DFT results

According to DD-r2SCANH with spin-orbit coupling, Li3TlNb8O22 [P1] has a bandgap difference (lowest direct − fundamental, DD-r2SCANH) of 0.05 eV.
At the DD-r2SCANH with spin-orbit coupling level, cinnabar (HgS) [P3₂21] shows a bandgap difference (lowest direct − fundamental, DD-r2SCANH) of 0.07 eV.
According to DD-r2SCANH with spin-orbit coupling, SrMg2P2 [P-3m1] has a bandgap difference (lowest direct − fundamental, DD-r2SCANH) of 0.88 eV.
At the DD-r2SCANH with spin-orbit coupling level, orthorhombic perovskite SrSnO₃ [Pnma] shows a bandgap difference (lowest direct − fundamental, DD-r2SCANH) of 0.05 eV.
According to DD-r2SCANH with spin-orbit coupling, CdI2-type HfSe₂ has a bandgap difference (lowest direct − fundamental, DD-r2SCANH) of 0.95 eV.
According to DD-r2SCANH with spin-orbit coupling, SrAl₂O₄ [P2₁] has a bandgap difference (lowest direct − fundamental, DD-r2SCANH) of 0.08 eV.
According to DD-r2SCANH with spin-orbit coupling, PtGeS [Pca21] has a bandgap difference (lowest direct − fundamental, DD-r2SCANH) of 0.54 eV.
At the DD-r2SCANH with spin-orbit coupling level, MgIn₂SnN₄ [I-4] shows a bandgap difference (lowest direct − fundamental, DD-r2SCANH) of 0.00 eV.
At the DD-r2SCANH with spin-orbit coupling level, YInS₂ [R-3m] shows a bandgap difference (lowest direct − fundamental, DD-r2SCANH) of 1.06 eV.
At the DD-r2SCANH with spin-orbit coupling level, InNb₃O₉ [P2₁] shows a bandgap difference (lowest direct − fundamental, DD-r2SCANH) of 0.13 eV.
According to DD-r2SCANH with spin-orbit coupling, Rb₃ScV₂O₈ [P-3m1] has a bandgap difference (lowest direct − fundamental, DD-r2SCANH) of 0.11 eV.
At the DD-r2SCANH with spin-orbit coupling level, sulvanite-type Cu3VTe4 [P-43m] shows a bandgap difference (lowest direct − fundamental, DD-r2SCANH) of 0.34 eV.
At the DD-r2SCANH with spin-orbit coupling level, AgCuAl₂S₄ [I-42m] shows a bandgap difference (lowest direct − fundamental, DD-r2SCANH) of 0.00 eV.
According to DD-r2SCANH with spin-orbit coupling, Cs₂Ba₂(CO₃)₃ [I2₁3] has a bandgap difference (lowest direct − fundamental, DD-r2SCANH) of 0.03 eV.
At the DD-r2SCANH with spin-orbit coupling level, monoclinic InVO4 [C2/m] shows a bandgap difference (lowest direct − fundamental, DD-r2SCANH) of 0.12 eV.
According to DD-r2SCANH with spin-orbit coupling, CaMg₂As₂ [P-3m1] has a bandgap difference (lowest direct − fundamental, DD-r2SCANH) of 0.70 eV.